First-principles data

## AuAl (P21/m), 0.2 at.% excess Au, cell with β = 92°
PBEsol + transition-state theory with r2SCAN vibrations results
remark: the same calculation in r2SCAN missed its lab check on diffusion in compounds; a lower path may exist
Arrhenius activation energy at 300 °C of the net-transport (not tracer) diffusivity of Au (along b): 1.08 eV
log10 of the net-transport (not tracer) diffusivity of Au in cm²/s at 100 °C (along b): -20.0
log10 of the net-transport (not tracer) diffusivity of Au in cm²/s at 300 °C (along b): -15.0
log10 of the net-transport (not tracer) diffusivity of Au in cm²/s at 400 °C (along b): -13.6